Calculated properties

With N12, we obtain for InAlSb2 in P3m1 (-1.5% biaxial strain in the (0001) plane) a calculated band gap of 0.4 eV.
Calculations on rhombohedral SrBi2HfO6 in R3 with hybrid DFT (HSE06) yield an atomic volume of 16 Å³/atom.
With DFT (r2SCAN), we obtain for rhombohedral Na3LuCl6 in R3 a ΔEf of -2.3 eV per atom.
Calculations on hexagonal YNi2Al3 in P6/mmm with MACE-MPA-0 (machine-learned potential) yield an atomic volume of 16 Å³/atom.